Computed values

4H-SiC, Al_Si-Cl_C pair, 4H polytype, charge -1, spin 1/2, on the hexagonal site of C and the quasi-cubic site of Si, about C1 symmetry, nucleus: Si with 4 C at 1.88 to 1.90 Å, 2.65 Å from the atom with the most spin
functional: PBEsol on HSE06 geometries
remark: rough, as it's sensitive to the k-mesh; the isotropic part lacks core polarization
isotropic ²⁹Si hyperfine coupling a: -32.7 MHz
axial ²⁹Si hyperfine coupling b (A∥ = a + 2b): -1.48 MHz